Computed values

[r²SCAN ΔSCF] amorphous gallium-zinc oxide (1:2 Ga:Zn), Zn atom (neighbours O at 1.92, 1.99 and 2.02 Å; H at 1.64 Å; nearest metal Zn at 2.90 Å; 1.64 Å from the defect) at interstitial H (charge -1; as H on metal; nearest metals Zn at 1.6 Å, Zn at 1.7 Å, Zn at 2.9 Å, Ga at 3.0 Å and Zn at 3.2 Å) (remark: not checked against measurements; a learned potential made the glass; usually not the lowest form at this charge; without the cell's charged background, about 0.2 eV higher per unit of positive charge): ΔBE(Zn 2p) relative to the Zn mean in the defect-free film = 0.31 eV
[HSE06 ΔSCF on r²SCAN geometries] amorphous gallium-zinc oxide (1:5 Ga:Zn), Zn atom (neighbours O at 1.88, 1.99 and 2.03 Å; H at 1.63 Å; nearest metal Zn at 2.65 Å; 1.63 Å from the defect) at an O vacancy holding one H (charge +1; as H on metal; the missing O was bonded to 4 Zn; nearest metals Zn at 1.7 Å, Zn at 2.1 Å, Zn at 2.7 Å, Zn at 2.7 Å and Ga at 3.2 Å) (remark: not checked against measurements; a learned potential made the glass; without the cell's charged background, about 0.2 eV higher per unit of positive charge): ΔBE(Zn 2p) relative to the Zn mean in the defect-free film = 0.09 eV
[HSE06 ΔSCF on r²SCAN geometries] amorphous indium-zinc oxide (1:3 In:Zn), Zn atom (neighbours O at 1.89, 1.98, 2.00 and 2.03 Å; nearest metal Zn at 2.61 Å), defect-free, quenched sample 2 (remark: not checked against measurements; a learned potential made the glass): ΔBE(Zn 2p) relative to the Zn mean in the defect-free film = 0.05 eV
[r²SCAN ΔSCF] amorphous InGaZnO4 cooled from the melt at 270 K/ps, Zn atom (with a share of the trapped electrons; neighbours O at 1.91, 2.00 and 2.36 Å; nearest metal Zn at 2.50 Å; 1.67 Å from the defect) at an O vacancy holding one H (charge -1; as H on metal; the missing O was bonded to 1 In, 1 Ga and 2 Zn; nearest metals Zn at 1.7 Å, Zn at 1.8 Å, Ga at 1.8 Å, In at 2.6 Å and Zn at 3.3 Å) (remark: not checked against measurements; a learned potential made the glass; it may ionize in a larger cell; metals trap two of the electrons, and in HSE06 such forms are almost never as stable as charge +1; without the cell's charged background, about 0.2 eV higher per unit of positive charge): ΔBE(Zn 2p) relative to the Zn mean in the defect-free film = -0.31 eV
[PBEsol ΔSCF on r²SCAN geometries] wurtzite ZnO in P63mc, Li on Zn's site next to a vacancy of O, charge -1, atom: Zn with 3 O at 2.02 Å and 2 Zn at 2.67 to 2.68 Å, 1.7 Å from the defect (remark: such values missed their lab check, which had only other elements): Zn 2p core-electron binding energy shift (ΔCEBE) relative to the pristine lattice = -0.09 eV
[LAK ΔSCF on r²SCAN geometries] amorphous In-Ga-Zn oxide (In:Ga:Zn = 4:1:1), Zn atom (with a share of the trapped electrons; neighbours O at 1.88 and 1.94 Å; nearest metal In at 2.60 Å; 4.47 Å from the defect) at interstitial H (charge -1; as a hydroxyl; nearest metals Zn at 2.5 Å, In at 2.8 Å, In at 2.8 Å, Ga at 3.0 Å and Ga at 3.1 Å) (remark: not checked against measurements; a learned potential made the glass; it may ionize in a larger cell; metals trap two of the electrons, and in HSE06 such forms are almost never as stable as charge +1; without the cell's charged background, about 0.2 eV higher per unit of positive charge): ΔBE(Zn 2p) relative to the Zn mean in the defect-free film = -0.12 eV
[HSE06 ΔSCF on r²SCAN geometries] amorphous In-Ga-Zn-O (In:Ga:Zn = 1:3:2), Zn atom (with a share of the trapped electrons; neighbours O at 1.98, 2.04 and 2.19 Å; nearest metal Ga at 2.37 Å; 2.45 Å from the defect) at interstitial H (charge -1; as a hydroxyl; nearest metals Ga at 2.3 Å, Zn at 2.5 Å, Ga at 2.8 Å, Zn at 2.8 Å and Ga at 2.9 Å) (remark: not checked against measurements; a learned potential made the glass; metals trap two of the electrons, and in HSE06 such forms are almost never as stable as charge +1; without the cell's charged background, about 0.2 eV higher per unit of positive charge): ΔBE(Zn 2p) relative to the Zn mean in the defect-free film = 0.00 eV
[LAK ΔSCF on r²SCAN geometries] amorphous In-Ga-Zn-O (In:Ga:Zn = 4:2:3), nearest metal to an H on metal at an O vacancy holding one H (charge -1; with two electrons trapped on metals) (remark: not checked against measurements; a learned potential made the glass; without the cell's charged background, about 0.2 eV higher per unit of positive charge; most sites may ionize in a larger cell; most sites are probably less stable than at charge +1): avg. ΔBE(Zn 2p) (5 Zn sites, vs. mean Zn BE of the defect-free film) = -0.17 eV, Zn 2p binding energy minus its mean value in the defect-free film (minimum over 5 Zn sites) = -0.33 eV, ΔBE(Zn 2p) relative to the Zn mean in the defect-free film (max of 5 Zn sites) = 0.18 eV
[r²SCAN ΔSCF on HSE06 geometries] amorphous SiO2 film on amorphous InGaZnO4, Zn atom (bonded to 4 O at 1.93 to 2.13 Å; 4.1 Å from the defect's centre; 3.2 Å into the amorphous InGaZnO4 from the interface) at a Ga vacancy with added H (charge 0; 2.8 Å into the amorphous InGaZnO4 from the interface) in a stack (remark: atoms' shifts narrowly missed their lab check; one small model of the interface; includes a wider rearrangement of the stack): Zn 2p BE shift (reference: mean peak position inside the amorphous InGaZnO4, defect absent) = 0.39 eV
[HSE06 ΔSCF on r²SCAN geometries] amorphous indium-zinc oxide (1:2 In:Zn), Zn atom (neighbours O at 1.92, 1.98 and 2.02 Å; H at 1.60 Å; nearest metal In at 2.85 Å; 1.6 Å from the defect) at interstitial H (charge -1; as H on metal; nearest metals Zn at 1.6 Å, In at 2.3 Å, In at 2.5 Å, Zn at 2.8 Å and In at 3.1 Å) (remark: not checked against measurements; a learned potential made the glass; the structure isn't a minimum in HSE06; usually not the lowest form at this charge; includes a lasting rearrangement of the glass; without the cell's charged background, about 0.2 eV higher per unit of positive charge): ΔBE(Zn 2p) relative to the Zn mean in the defect-free film = 0.25 eV
[r²SCAN ΔSCF] amorphous In-Ga-Zn oxide (In:Ga:Zn = 2:2:1), Zn atom (neighbours O at 1.97, 2.00, 2.02 and 2.04 Å; nearest metal Ga at 3.03 Å), defect-free, quenched sample 5 (remark: not checked against measurements; a learned potential made the glass): ΔBE(Zn 2p) relative to the Zn mean in the defect-free film = 0.13 eV
[LAK ΔSCF on r²SCAN geometries] amorphous In-Ga-Zn-O (In:Ga:Zn = 1:3:6), Zn atom (with a share of the trapped electrons; neighbours O at 1.89 and 1.97 Å; nearest metal Ga at 2.37 Å; 2.52 Å from the defect) at an O vacancy holding one H (charge -1; as H on metal; the missing O was bonded to 2 Ga and 1 Zn; nearest metals Ga at 1.8 Å, Zn at 2.0 Å, Ga at 2.4 Å, Zn at 2.5 Å and Zn at 3.1 Å) (remark: not checked against measurements; a learned potential made the glass; it may ionize in a larger cell; metals trap two of the electrons, and in HSE06 such forms are almost never as stable as charge +1; without the cell's charged background, about 0.2 eV higher per unit of positive charge): ΔBE(Zn 2p) relative to the Zn mean in the defect-free film = -0.22 eV